1. Ag₃AsO₃ [No. 161], under biaxial strain of -1% in the (0001) plane: SevenNet-0 (machine-learned potential) energy difference ΔE with respect to the unstrained lattice 0.742 meV/atom, direction-averaged in-plane stress σ_ip (positive for tension) -0.831 GPa
2. LiNbO3-type zinc metagermanate [No. 161], (101̄0) plane strained biaxially by +2%, remaining dimensions unchanged: rigid-ion Morse (force field) energy difference ΔE with respect to the unstrained lattice 12.35 meV/atom, direction-averaged in-plane stress σ_ip (positive for tension) 9.936 GPa
3. HgZnS2 [P63mc], +0.75% uniaxial strain along [1-100]: Stillinger-Weber (force field) energy difference ΔE with respect to the unstrained lattice 0.344 meV/atom, σ (uniaxial, tension positive) 0.623 GPa
4. HfSSe, 2D form, in-plane ε_xx = ε_yy = +1%: DFT-LDA energy difference ΔE with respect to the unstrained lattice 1.633 meV/atom, average in-plane stress (tensile positive) 0.930 N/m
5. Al₄TeSeS₂ [No. 156], under biaxial strain of +0.5% in the (0001) plane: PBE+D3(BJ) energy difference ΔE with respect to the unstrained lattice 0.400 meV/atom, direction-averaged in-plane stress σ_ip (positive for tension) 0.560 GPa
6. WSSe, 2D form, +4% uniaxial strain along the shortest lattice vector, other dimensions fixed: PET-OMat-S+D3(BJ) (machine-learned potential) energy difference ΔE with respect to the unstrained lattice 17.39 meV/atom, uniaxial stress as force per unit width (positive for tension) 4.462 N/m
7. GeTiO₄ [No. 164], uniaxial ε_[112̄0] = +2.25%, ε_⊥ = 0: GGA-PBEsol energy difference ΔE with respect to the unstrained lattice 4.528 meV/atom, σ (uniaxial, tension positive) 2.956 GPa
8. zirconium cobalt hydride [No. 63], under biaxial strain of -1.5% in the (001) plane: MACE-MPA-0 (machine-learned potential) energy difference ΔE with respect to the unstrained lattice 3.322 meV/atom, direction-averaged in-plane stress σ_ip (positive for tension) -4.623 GPa
9. Mo₃WS₈ [No. 44], under biaxial strain of -1.5% in the (010) plane: PBE+D3(BJ) energy difference ΔE with respect to the unstrained lattice 7.563 meV/atom, direction-averaged in-plane stress σ_ip (positive for tension) -4.546 GPa
10. PtPd₂Fe [No. 47], uniaxial [010] strain of -1.6%: SevenNet-l3i5 (machine-learned potential) energy difference ΔE with respect to the unstrained lattice 1.966 meV/atom, σ (uniaxial, tension positive) -2.678 GPa
11. LiNa₃S₄ [No. 156], (0001) plane strained biaxially by +2%, remaining dimensions unchanged: DFT-LDA energy difference ΔE with respect to the unstrained lattice 3.715 meV/atom, direction-averaged in-plane stress σ_ip (positive for tension) 1.739 GPa
12. NbAlPb₂O₆ [No. 123], under biaxial strain of -1% in the (001) plane: MACE-MPA-0 (machine-learned potential) energy difference ΔE with respect to the unstrained lattice 2.422 meV/atom, direction-averaged in-plane stress σ_ip (positive for tension) -3.079 GPa
13. Ca₂Br₃Cl [No. 6], uniaxial [001] strain of +1.2%: r2SCAN meta-GGA energy difference ΔE with respect to the unstrained lattice 0.266 meV/atom, σ (uniaxial, tension positive) 0.236 GPa
14. Ta2Nb2AsP3 [C2], -1% uniaxial strain along [100]: GGA-PBE energy difference ΔE with respect to the unstrained lattice 1.975 meV/atom, σ (uniaxial, tension positive) -3.765 GPa
15. AgZn2InSe4 [Pm], -2.4% biaxial strain in the (001) plane: PET-MAD-S 1.6 (machine-learned potential) energy difference ΔE with respect to the unstrained lattice 7.442 meV/atom, direction-averaged in-plane stress σ_ip (positive for tension) -1.976 GPa
16. HfZrS4 [P-3m1], -1.2% biaxial strain in the (0001) plane: PET-MAD-S 1.6+D3(BJ) (machine-learned potential) energy difference ΔE with respect to the unstrained lattice 3.248 meV/atom, direction-averaged in-plane stress σ_ip (positive for tension) -1.960 GPa
17. CuPt-ordered InGaAs2 [R3m], -1.5% biaxial strain in the (0001) plane: GGA-PBE energy difference ΔE with respect to the unstrained lattice 4.550 meV/atom, direction-averaged in-plane stress σ_ip (positive for tension) -1.825 GPa
18. Ru7Co [Amm2], +0.5% uniaxial strain along [001]: PET-OMat-S (machine-learned potential) energy difference ΔE with respect to the unstrained lattice 0.475 meV/atom, σ (uniaxial, tension positive) 2.165 GPa
19. Pb₄InTe₅ [No. 139], uniaxial [100] strain of -2%: MACE-MPA-0 (machine-learned potential) energy difference ΔE with respect to the unstrained lattice 1.715 meV/atom, σ (uniaxial, tension positive) -0.791 GPa
20. 1T-SnSe2 [P-3m1], +1.5% uniaxial strain along [1-100]: PBE+D3(BJ) energy difference ΔE with respect to the unstrained lattice 1.549 meV/atom, σ (uniaxial, tension positive) 1.279 GPa
21. Pb₂Cs₂Cl₃Br₃ [No. 115], under biaxial strain of -1% in the (001) plane: PET-MAD-S 1.6 (machine-learned potential) energy difference ΔE with respect to the unstrained lattice 1.453 meV/atom, direction-averaged in-plane stress σ_ip (positive for tension) -0.581 GPa
22. Mg₂GeSiO₆ [No. 146], under biaxial strain of -1% in the (0001) plane: rigid-ion Morse (force field) energy difference ΔE with respect to the unstrained lattice 3.010 meV/atom, direction-averaged in-plane stress σ_ip (positive for tension) -5.119 GPa
23. LaZnKH₆ [No. 156], shear strain of +3% between the [0001] and [11̄00] directions: GGA-PBEsol energy difference ΔE with respect to the unstrained lattice 1.145 meV/atom, tangential stress 1.111 GPa
24. Ni₃PtGeSi₃ [No. 6], uniaxial [100] strain of +1.5%: DFT-LDA (remark: doubtful) energy difference ΔE with respect to the unstrained lattice 1.759 meV/atom